{"formula": "Ni", "case": "germanium on a lattice site neighboring a lattice vacancy, in the lowest form on its migration path", "xc": "GGA-PBEsol", "remark": "the same calculation in RPBE missed its lab check", "lowest eigenvalue of the elastic dipole tensor (positive for lattice expansion) [eV]": -2.9, "intermediate eigenvalue of the elastic dipole tensor (positive for lattice expansion) [eV]": -2.2, "maximum eigenvalue of the elastic dipole tensor P_ij (positive = expansive) [eV]": -2.1}
{"formula": "reaction Hf(N(CH3)2)2(NH2)(Cp)* → Hf(N(CH3)2)2Cp(NH)* + H* on Hf/N-terminated HfN(100)", "xc": "rev-vdW-DF2", "remark": "the barrier may be too low, as DFT didn't follow the whole path", "d(N–H) at the transition state for the bond being cleaved [Å]": 1.33, "modulus of the imaginary harmonic frequency of the transition structure on a rigid slab [cm^-1]": 1369, "net Bader charge of the adsorbate at the transition state [e]": -1.04, "zero-point energy contribution to the forward activation barrier [eV]": -0.17}
{"formula": "amorphous In-Ga-Zn oxide (In:Ga:Zn = 2:1:2)", "case": "O atom (bonded to 3 In and 1 Zn at 2.06 to 2.23 Å), defect-free, quenched sample 6", "xc": "HSE06 on r²SCAN geometries", "remark": "such values missed their lab check; a learned potential made the glass", "¹⁷O quadrupole coupling C_Q (eQV_zz/h) [MHz]": -3.68}
{"formula": "1T-HfS2", "sg": "P-3m1", "case": "Au on Hf's site, in the growth that favours it most, with chemical potentials relative to the elements of -0.03 eV for Au and -5.1 eV for Hf", "xc": "r²SCAN+rVV10 with HSE06 band edges", "remark": "a lower state may be missing; not checked against measurements", "defect formation energy at the valence band maximum (q = -3) [eV]": 5.57}
{"formula": "TiN(001)/m-HfO2(010)/TiN(001) (+3.7 O/nm²)", "case": "O atom (bonded to 3 Hf at 2.01 to 2.16 Å; 2.7 Å from the defect's centre; 4.1 Å into the monoclinic HfO2(010) from the electrode's outer plane) at H on O's site (2.0 Å into the monoclinic HfO2(010) from the electrode's outer plane) in a stack", "xc": "LAK ΔSCF on r²SCAN geometries", "remark": "atoms' shifts narrowly missed their lab check; one small model of the interface", "O 1s core-level shift (CLS) referenced to the same atom in the defect-free cell [eV]": 0.16}
{"formula": "SiH2I2 on the bare In0.5Ga0.5As(110) surface", "case": "coverage 0.69 per nm², intact", "xc": "r²SCAN+rVV10", "remark": "the alloy is an ordered stand-in; at best metastable, as a reacted form is lower in r2SCAN+rVV10", "surface distortion energy [eV]": 0.05, "adsorbate distortion energy [eV]": 0.02, "adsorbate-surface interaction energy relative to the deformed fragments [eV]": -0.92, "E_ads,nl (nonlocal dispersion part of the adsorption energy) [eV]": -0.41, "ΔZPE of adsorption [eV]": 0.01, "highest harmonic wavenumber of the adsorbate [cm^-1]": 2275}
{"formula": "ferroelectric orthorhombic HfO2", "case": "yttrium substituting for hafnium neighboring an oxygen vacancy, in its lowest form at each charge", "xc": "r²SCAN", "remark": "not checked against measurements", "lowest principal elastic dipole moment at charge +1 and E_F = E_v (positive sign: defect expands the lattice) [eV]": 4.0, "middle principal elastic dipole moment at charge +1, Fermi level at VBM (sign convention: positive expands the crystal) [eV]": 7.3, "maximum principal elastic dipole, charge +1, E_F − E_VBM = 0 (positive for expansion) [eV]": 10.7}
{"formula": "an extra Ar atom in amorphous MoN", "case": "in one cell, at the highest saddle of the easiest endless path, with nearby atoms Mo 2.30, N 2.39, N 2.42, Mo 2.50, N 2.51 Å away, without zero-point energy", "xc": "r²SCAN", "remark": "not checked against measurements; the glass itself settled at a site, which makes this unsure; a saddle's energy may be too low, if the glass itself settled; a most stable site has a host atom moved to another place, and a lower one may have been missed; for H in metallic glasses such barriers are mostly above the measured ones; a learned potential made the glass", "activation energy for diffusion [eV]": 5.06}
{"formula": "O-vacancy complex with 2 N in place of 2 neighboring O, near the interface between amorphous ZrO2 and the amorphous Al2O3 beneath it", "case": "0.1 Å into the amorphous Al2O3 from interface 1", "xc": "TASK", "remark": "one site in one model; shallow levels aren't counted; involves a charge at which two N have bonded as N2 or its anion; a nearby site is lower; a lower state of another sort isn't counted; the defect moves or rebonds away from this site; includes a wider rearrangement of the stack", "energetically favored charge state with the Fermi level at the top of the valence band of amorphous ZrO2 [e]": 6, "stable charge state at the CBM of amorphous ZrO2 [e]": -2}
{"formula": "Ag diffusion along the coincidence interface of Cu(111) with Ti(0001)", "case": "matched at 4:3 surface cells, rotated by 30°, Ti strained by -0.6% and -0.6%", "xc": "GGA-PBEsol", "remark": "the same calculation in r2SCAN missed its lab check; an idealized interface; may depend on the cell's width", "energy penalty for Ag as an interstitial or interstitialcy relative to its most stable state there [eV]": 1.59}
{"formula": "Al7BN8", "sg": "Cm", "case": "Ce on B's site, an ordered alloy", "xc": "DD-RSH-CAM", "remark": "not checked against measurements", "emission bandwidth at 300 K for electron capture by a center of charge +1 [eV]": 0.69}
{"formula": "bond scission of adsorbed BH3 that gives BH2* and H* on rhodium (100)", "xc": "harmonic transition-state theory on r²SCAN+rVV10//rev-vdW-DF2", "remark": "the same calculation in rev-vdW-DF2 missed its lab check on barriers", "log₁₀ of the forward rate constant k_f (s⁻¹) at 200 °C": 13.0, "log₁₀ of the forward rate constant k_f (s⁻¹) at 300 °C": 13.1, "log₁₀ of the forward rate constant k_f (s⁻¹) at 400 °C": 13.1, "300 °C reverse rate constant per site at unit coverages, log10(k/s⁻¹)": 7.4, "base-10 logarithm of the reactive sticking coefficient at 300 °C": 0.0}
{"formula": "cubic AlSb", "sg": "F-43m", "case": "silicon on the aluminum sublattice at the Sb-core 30° Shockley partial dislocation, Burgers vector 1/6⟨112⟩, line along ⟨110⟩, glide plane (111), core structure: glide set, with its core atoms paired along the line, one defect per 17.5 Å of line", "xc": "r²SCAN", "nearest-neighbor distance of Si in bulk, q = +1 [Å]": 2.63, "q_Löwdin(Si), bulk, defect charge +1 [e]": 0.06}
{"formula": "gaseous H2Se", "case": "name: hydrogen selenide", "xc": "G0W0@ωB97X-D3(BJ)//ωB97X-D3(BJ)", "remark": "not checked against measurements", "negative of the energy of occupied level 4 relative to vacuum, counted from the highest, degenerate levels grouped [eV]": 23.0}
{"formula": "cubic NiSi2", "sg": "Fm-3m", "case": "platinum diffusing by the vacancy mechanism, on Si's site, paired with a vacancy of Si", "xc": "PBEsol on r²SCAN geometries", "remark": "not checked against measurements; a lower, disordered structure isn't counted; an upper bound; activation energies built on it missed their lab check", "3D migration barrier [eV]": 1.81, "highest transition-state energy among the impurity hops, referenced to the ground-state impurity–vacancy complex [eV]": 0.96}
{"formula": "bare Al(111)", "case": "ordered monolayer of the phosphonic acid C12H27O3P (R-PO(OH)2 → RPO3H* + ½ H2, R = dodecyl), 4.15 molecules per nm², 2 per cell", "xc": "rev-vdW-DF2", "remark": "this kind of calculation missed its lab check", "z_max(molecules) − z_max(uncoated surface), excluding H atoms [Å]": 14.9}